DFT results

* Pb6CdSe7 in I4/mmm, +1% biaxial strain in the (110) plane: HSE06 hybrid DFT cell volume per atom 29.2 Å^3/atom
* V-Mn-Al compound VMnAl$_{2}$ in #216: PET-OMat-S (machine-learned potential) cell volume per atom 13.0 Å^3/atom
* ordered AlAs$_{0.2}$Sb$_{0.8}$ in #119: DFT (PBEsol) cell volume per atom 27.8 Å^3/atom
* ZnGa2SnN4 in Pmm2: PET-OMat-S (machine-learned potential) cell volume per atom 12.9 Å^3/atom
* Pb2SnSTe2 in P3m1, -0.8% biaxial strain in the (0001) plane: r2SCAN+rVV10 cell volume per atom 30.3 Å^3/atom
* potassium tin sulfide (KSnS$_{3}$) in #2, -4.5% equibiaxial strain in (001): r2SCAN+D3(BJ)-ATM cell volume per atom 25.3 Å^3/atom
* Cs$_{2}$PbF$_{2}$At$_{2}$ in #139, at a pressure of 1.5 GPa: r2SCAN meta-GGA cell volume per atom 33.3 Å^3/atom
* Al$_{2}$B$_{3}$N$_{5}$ in #160, -0.75% equibiaxial strain in (0001): DFT (PBEsol) cell volume per atom 7.6 Å^3/atom
* ordered In$_{0.5}$Ga$_{0.5}$P$_{0.25}$Sb$_{0.75}$ in #160: DFT-LDA cell volume per atom 28.4 Å^3/atom
* Mn-Cu-Al compound MnCuAl in #129: SevenNet-0 (machine-learned potential) cell volume per atom 11.9 Å^3/atom
* tantalum zirconium molybdenum phosphide (Ta$_{2}$Zr$_{2}$MoP$_{5}$) in #187: r2SCAN meta-GGA cell volume per atom 16.7 Å^3/atom
* Au2GaAlO4 in P-6m2: PET-OMAD-S+D3(BJ) (machine-learned potential) cell volume per atom 11.3 Å^3/atom
* ordered In$_{0.25}$Ga$_{0.75}$Te$_{0.25}$Se$_{0.25}$S$_{0.5}$ in #8: HSE06+D3(BJ) cell volume per atom 25.0 Å^3/atom
* PbHg$_{3}$TeSe$_{3}$ in #8: DFT (PBEsol) cell volume per atom 29.7 Å^3/atom
* ordered Rb$_{3}$AuI$_{0.5}$Br$_{1.5}$ in #5: DFT (PBEsol) cell volume per atom 41.7 Å^3/atom
* Y-Ti-Ir-Zn compound YTiIrZn in #216: MACE-MPA-0 (machine-learned potential) cell volume per atom 18.3 Å^3/atom